Calculated properties

Calculations on Cu$_{\mathrm{Ru}}$ in tetragonal Ru$_{2}$Al$_{3}$ (space group I4/mmm) (rich limits set by the pure elements or spontaneous vacancies, ignoring other compounds) with RPBE on r2SCAN geometries (remark: not checked against measurements) yield a solution energy (Ru-rich, Cu from bulk Cu) of 1.12 eV and a solution energy (Al-rich, Cu from bulk Cu) of -0.56 eV.

Calculations on Al$_{\mathrm{Mg}}$ in cubic MgZn$_{3}$Se$_{4}$ (space group P$\bar{4}$3m) (an ordered alloy) with DD-RSH-CAM (remark: this method missed its lab check) yield a highest stable charge of 1 e and a lowest stable charge of 0.00 e.

With transition-state theory on r2SCAN+rVV10 with PBEsol's prefactor, we obtain for a Pb monomer on Ru(10$\bar{1}$0) (remark: this method missed its lab check on barriers; the slab's magnetism may be an artefact) a rate per path of hopping in the easiest direction (25 °C) of 1.7e+08 s⁻¹, a rate per path of hopping in the easiest direction (100 °C) of 1.1e+09 s⁻¹, a rate per path of hopping in the easiest direction (250 °C) of 9.1e+09 s⁻¹ and a rate per path of hopping in the easiest direction (400 °C) of 2.9e+10 s⁻¹.

With harmonic transition-state theory on rev-vdW-DF2, we obtain for CH$_{3}$CH(CH$_{3}$)OH(ads) → CH$_{3}$CH(CH$_{3}$)O(ads) + H(ads) on Mo(110) at a Cl precoverage of 8.0 nm⁻² (1.12 nm² cell) (remark: this method missed its lab check on clean surfaces' barriers; the layer rearranges into a higher form than its reference, and a lower one may exist; may be too fast, as any rise to the separated fragments isn't counted) a log10 of the forward rate constant in s⁻¹ (200 °C) of 7.4, a log10 of the forward rate constant in s⁻¹ (300 °C) of 8.4 and a log10 of the forward rate constant in s⁻¹ (400 °C) of 9.1.

Calculations on an O atom (neighbours In at 2.11 Å (which has 5 O), In at 2.20 Å (6 O), In at 2.24 Å (6 O), In at 2.27 Å (6 O)) in amorphous In-Ga-Zn oxide (In:Ga:Zn = 10:1:1) (defect-free, quenched sample 5, 1 eV broadening, energy scale calibrated to ZnO's measured peak) with r2SCAN with a full core hole (remark: such values missed their lab check; a learned potential made the glass) yield an onset of the O K-edge absorption (where the cross-section reaches 0.25 Mb) of 531.73 eV, a centroid of the O K-edge absorption (over 528 to 548 eV) of 538.25 eV, a peak energy of the O K-edge absorption (1st of 3 peaks) of 533.3 eV, a peak energy of the O K-edge absorption (2nd of 3 peaks) of 535.2 eV and a peak energy of the O K-edge absorption (3rd of 3 peaks) of 537.0 eV.

With r2SCAN+rVV10, we obtain for the ligand transfer F* + NbCl5 → Cl* + NbFCl4, which hands Cl to a top Al atom (originally bonded to 4 F and 2 O) on AlOF in the amorphous phase (1.39 nm² cell) (remark: not checked against measurements; one site of one small amorphous model; the starting site has a lower form) an adsorption energy before reaction (negative if bound) of -1.62 eV, a reaction energy (from the separated reactants to the separated products) of 0.09 eV, a reaction energy (from the separated reactants to the adsorbed products, before desorption) of -0.32 eV and a desorption energy of the gaseous product of 0.40 eV.

With LDA, we obtain for 1L Al$_{2}$Se$_{2}$Te (α-In$_{2}$Se$_{3}$ prototype, bottom→top Se-Al-Se-Al-Te) (the polar form is the one with its fourfold metal below, in the reversed form with its fourfold metal above, on the polar form's lattice) (remark: not checked against measurements) a valence band maximum relative to the vacuum above of -5.004 eV and a conduction band minimum relative to the vacuum above of -3.178 eV.

With HSE06 on r2SCAN geometries, we obtain for an O atom (neighbours Ga at 1.80 Å (which has 4 O), Ga at 1.86 Å (4 O), Zn at 2.05 Å (5 O); 3.01 Å from the defect) at an O vacancy (charge 0; the missing O was bonded to 1 In and 2 Ga; nearest metals Ga at 1.8 Å, In at 1.8 Å, Ga at 2.8 Å, Ga at 3.3 Å and Zn at 3.3 Å) in amorphous mixed oxide of indium, gallium and zinc in the atomic proportions 1:3:2 (remark: such values missed their lab check; a learned potential made the glass) a quadrupole coupling C_Q of ¹⁷O of -4.61 MHz and a field-gradient asymmetry η of 0.80.

Calculations on tetragonal (P42/nmc) Hf0.5Zr0.5O2 with Tm on 6.25% of the cation sites and compensating vacancies on 1.56% of the O sites (stress-free, one quasi-random Hf15Zr15Tm2O63 cell) with r2SCAN (remark: not checked against measurements) yield a shortest edge of the pseudocubic cell of 5.089 Å, a middle edge of the pseudocubic cell of 5.096 Å and a longest edge of the pseudocubic cell of 5.190 Å.

Calculations on the etch step (*Si)(*SiH)2Si(CH3) + HF(g) → (*Si)(*SiH)SiF(CH3) + *SiH2 (HF breaking the Si-Si chain bond) on Si(110), with one H on each top Si atom (1.25 nm² cell) with HSE06-D3(BJ)//r2SCAN+rVV10 (remark: its k-points omit Γ, so the gap may be too wide) yield a theoretical gap of the thin slab with its surface states (before the step) of 2.51 eV, a highest occupied level of the slab (before the step, relative to vacuum) of -5.43 eV, a lowest unoccupied level of the slab (before the step, relative to vacuum) of -2.92 eV, a theoretical gap of the thin slab with its surface states (at the transition state) of 2.47 eV and a theoretical gap of the thin slab with its surface states (with the products adsorbed) of 2.47 eV.

Calculations on an O atom (neighbours Ga at 1.83 Å (which has 4 O), Ga at 1.84 Å (4 O), Ga at 1.93 Å (4 O); 3.35 Å from the defect) at an O vacancy holding one H (charge +1; as H on metal; the missing O was bonded to 1 Ga and 2 Zn; nearest metals Zn at 1.7 Å, Zn at 2.0 Å, Ga at 2.9 Å, Ga at 3.0 Å and Ga at 3.4 Å) in gallium zinc oxide (amorphous, 1 Ga per 1 Zn) with LAK on r2SCAN geometries (remark: such values missed their lab check; a learned potential made the glass) yield a quadrupole coupling C_Q of ¹⁷O of 3.81 MHz and a field-gradient asymmetry η of 0.16.

With rev-vdW-DF2 on r2SCAN+rVV10 geometries, we obtain for the reaction Si-O + HCl → Si-Cl + H-O of one molecule with one Si-O bond in amorphous Si4O5N2 (lowest found in a search over such bonds) (remark: the same calculation in r2SCAN+rVV10 missed its lab check on reaction energies; a learned potential made the glass) a reaction energy (from the free gas and the empty glass, negative if favourable) of -0.48 eV.

Calculations on the reaction Hf* + 4 F* + 3 H2(g) → HfH3F(g) + 3 HF(g) at the added Hf atom (originally bonded to 6 F) on HfF$_{4}$(100) surface with one added formula unit of HfF$_{4}$ (1.52 nm² cell) with r2SCAN+rVV10 (remark: this method missed its lab check on which materials etch) yield an overall reaction energy per atom removed of 9.11 eV.

Calculations on 4H-SiC (P63mc) at a substitutional O doping level of 7.6×10²⁰/cm³ (1.56% of C lattice sites) (periodic array of neutral dopants, site beside 4 Si (quasi-cubic), at the undoped r2SCAN lattice, site symmetry m, no spin-orbit coupling) with HSE06 on r2SCAN geometries (remark: not checked against measurements; another form is close in energy, and other methods may prefer it) yield a shift of the valence band edge on doping (aligned at the host's cores) of -0.045 eV, a spectral weight kept by the valence band edge of 94 %, a share of the valence band edge on O of 0.6 %, a shift of the conduction band edge on doping (aligned at the host's cores) of 0.018 eV, a spectral weight kept by the conduction band edge of 75 % and a share of the conduction band edge on O of 0.2 %.

Calculations on the V$_{\mathrm{O}}$–H$_{\mathrm{i}}$ center in tetragonal ZrSiO$_{4}$ (space group I4$_{1}$/amd) (charge +1, atom: O with 1 Si at 1.63 Å and 2 Zr at 2.04 to 2.29 Å, 4.2 Å from the defect) with r2SCAN (remark: the H fills the vacancy) yield a Bader charge of O (ground state) of -1.46 e and a change in the Bader charge of O (from the perfect crystal) of 0.02 e.

With RPBE//rev-vdW-DF2, we obtain for the reaction Cu(hfac)(vtms)* → Cu(hfac)* + vtms* on Al-terminated θ-CuAl2(001) precovered with 21.9 Cu per nm² (1.83 nm² cell, hfac: hexafluoroacetylacetonate, vtms: vinyltrimethylsilane, SiC5H12) (remark: the surface itself rearranges; the layer rearranges into a lower form than its reference; it may split as it lands; counts from the reactant's rearranged layer; the layer is metastable; the reactant is unbound in this method, so this means little) an activation barrier from the adsorbed reactant of 0.48 eV.

With PBE0-D3(BJ)//ωB97X-D3(BJ), we obtain for the gas-phase formation of MoOClI$_{3}$ and HCl from MoOCl$_{2}$I$_{2}$ and HI by protonolysis (remark: the same calculation in ωB97M-V missed its lab check on transition metals' reaction enthalpies) a reaction enthalpy at 298 K of -14.4 kJ/mol.

Calculations on the aqueous conversion of [Hf(C2H5O2)(OH)5]²⁻ (octahedral, singlet, ligand bound by 1 alcohol O, protonated at alcohol O) to [Hf(C2H4O2)(OH)4]²⁻ (octahedral, singlet, ligand bound by 2 alcohol O) (balanced by liquid water; ligand, in any protonation state: ethylene glycol) with ωB97M-V/SMD//B3LYP-D4 with no outer waters (remark: not checked against measurements) yield a standard Gibbs energy change at 25 °C of -5.1 kJ/mol.

Calculations on an O atom (bonded to 3 Zn at 1.98 to 2.08 Å and 1 In at 2.15 Å; 2.9 Å from the defect's centre; 5.7 Å into the amorphous InGaZn4O7 from the interface) at an O vacancy (charge 0; 5.5 Å into the amorphous InGaZn4O7 from the interface) in a stack of amorphous InGaZn$_{4}$O$_{7}$ with an amorphous HfO$_{2}$ overlayer with r2SCAN ΔSCF on HSE06 geometries (remark: atoms' shifts narrowly missed their lab check; one small model of the interface) yield a core-level O 1s binding-energy shift (relative to the mean line inside the amorphous InGaZn4O7 without the defect) of -0.27 eV.

With LDA, we obtain for Ho-doped polar orthorhombic Hf$_{0.5}$Zr$_{0.5}$O$_{2}$ (Pca2₁) with Ho on 12.5% of cation sites and charge-compensating vacancies on 3.12% of O sites (stress-free, one quasi-random Hf14Zr14Ho4O62 cell) (remark: not checked against measurements) a lattice constant a of 5.196 Å, a lattice constant b of 5.035 Å and a lattice constant c of 5.076 Å.

Calculations on the band of the umbrella of CH3 bonded to N (6 modes per cell) at the reacting site after the step Ge-O-H* + Hf(NMe2)4 → Ge-O-Hf(NMe2)3* + HNMe2 (earlier: GeCl4 binds at O-H and loses Cl as HCl, then H2O replaces the grafted group's Cl with OH, releasing HCl (three times)) on α-cristobalite SiO2(101) with 4.9 single silanols per nm² (1.6 nm² cell) with PBEsol (remark: not checked against measurements; the product may have lower forms; rough, from few k-points) yield an infrared intensity (per cell, summed over both in-plane directions) of 13 km/mol.

With rev-vdW-DF2, we obtain for an ordered monolayer of the phosphonic acid C6H6F9O3P (R-PO(OH)2 → RPO3H* + ½ H2, R = 1H,1H,2H,2H-perfluorohexyl) on Ta(110) (clean surface) (3.72 molecules per nm², 2 per cell) (remark: not checked against measurements) a reaction energy per molecule (from the uncoated surface and the gas, negative if favourable) of -3.40 eV, a reaction energy per area (from the uncoated surface and the gas, negative if favourable) of -12.7 eV/nm² and a work function of the uncoated surface of 4.99 eV.

With HSE06, we obtain for a Si vacancy near the interface of HfSiO4 on Si(001) (1.8 Å into the Si from interface 1, the upper (001) face of Si against HfSiO4, at a site bonded to 4 Si) (remark: one site in one model; the defect moves or rebonds away from this site) a net spin moment (charge state +1) of 1 μB, a shortest distance across the vacancy, Si-Si (charge state +1) of 3.15 Å and a largest Hirshfeld spin of one atom, on Si (charge state +1) of 0.53 μB.

Calculations on an Mo atom inserted into amorphous La$_{2}$Si$_{2}$O$_{7}$ (charge 0, mean over cells' lowest sites) with DD-PBE0 on r2SCAN geometries (remark: not checked against measurements; a learned potential made the glass) yield a solution energy (against a free Mo atom) of -1.23 eV.

With r2SCAN+rVV10, we obtain for (0001)-oriented wurtzite-type ZnO between Co(0001) electrodes at zero bias (8 cation planes thick, hcp Co strained to fit the film, abrupt single-domain model, planes counted from the interface that the polarization points away from) (remark: not checked against measurements; an electrode reconstructed) an out-of-plane polar cation-anion offset in cation plane 7 of 0.64 Å and an out-of-plane polar cation-anion offset in cation plane 8 of 0.72 Å.

Calculations on the aqueous cleavage of the Si-O bond of Si(OH)3-OSO2OH (a cluster model of SiO2 in sulfuric acid) by H2PO4⁻ (3 further explicit waters, etchant at 1 mol/L, associative path) with ωB97M-V/C-PCM//B3LYP-D4 (remark: this method missed its lab check) yield a Gibbs energy of the reactant complex relative to the separated reactants (25 °C) of -69.8 kJ/mol, a Gibbs energy of the first transition state relative to the separated reactants (Si-O forms, 25 °C) of -46.8 kJ/mol, a Gibbs energy of the intermediate relative to the separated reactants (adduct, 25 °C) of -60.4 kJ/mol, a Gibbs energy of the second transition state relative to the separated reactants (Si-O breaks, 25 °C) of -36.8 kJ/mol and a Gibbs energy of the product complex relative to the separated reactants (25 °C) of -98.3 kJ/mol.

With r2SCAN, we obtain for an Pt atom inserted into amorphous Ni$_{55}$W$_{45}$ (relaxed from the largest voids, mean over sites) (remark: not checked against measurements; a learned potential made the glass) a solution energy (against bulk Pt) of -0.68 eV.

With rev-vdW-DF2, we obtain for HCOOH adsorbed on Rh(211) precovered with 2.8 CH2CHCH2 per nm² (1.07 nm² cell) a net Bader charge on the adsorbate of -0.06 e, a work function change on adsorption of -0.35 eV and a highest harmonic wavenumber of the adsorbate of 2990 cm-1.

With HISS, we obtain for Si_2O≡Si dangling bond near the Si(001)/SiO$_{2}$ interface (1.2 Å into the Si from interface 1, total charge +1, reaction: Si-H + H on an anion → bare Si + H2) (remark: one path at one site in one model; the reactants have a lower arrangement; the same calculation in HSE06 missed its lab check) a forward barrier of 1.06 eV and a reaction energy (final less initial state) of 0.42 eV.

With ωB97M-V/SMD//B3LYP-D4, we obtain for the aqueous cleavage of the Si-N bond of SiF3-NHSiH3 (a cluster model of silicon nitride) by H3PO4 (no further explicit waters, etchant at 1 mol/L, associative path) (remark: this method missed its lab check) a Gibbs energy of the reactant complex relative to the separated reactants (25 °C) of 22.1 kJ/mol, a Gibbs energy of the first intermediate relative to the separated reactants (adduct, 25 °C) of 15.7 kJ/mol, a Gibbs energy of the second transition state relative to the separated reactants (H transfer, 25 °C) of 30.2 kJ/mol, a Gibbs energy of the second intermediate relative to the separated reactants (adduct, 25 °C) of -13.1 kJ/mol, a Gibbs energy of the third transition state relative to the separated reactants (Si-N breaks and H transfer, 25 °C) of 22.8 kJ/mol and a Gibbs energy of the product complex relative to the separated reactants (25 °C) of -22.5 kJ/mol.

With r2SCAN+rVV10 on r2SCAN geometries, we obtain for an isolated Co atom dissolved in low-density a-SiO$_{2}$ (charge 0, mean over cells) (remark: not checked against measurements; the glass is a bond-switching model; an electronic state is unsure) a barrier to migrate 10 Å from its lowest site of 1.17 eV.

Calculations on the Sc$_{\mathrm{Hf}}$–Si$_{\mathrm{Hf}}$ center in orthorhombic HfO$_{2}$ (space group Pca2$_{1}$) (charge 0, spin 1/2, about C1 symmetry, nucleus: Si with 6 O at 1.77 to 1.87 Å, part of the defect, 1.77 Å from the atom with the most spin) with DD-PBE0 on HSE06 geometries (remark: a lower, rearranged state exists; the electron may be partly the host's own) yield a net spin on the atom (in its Voronoi cell) of -0.013 electrons.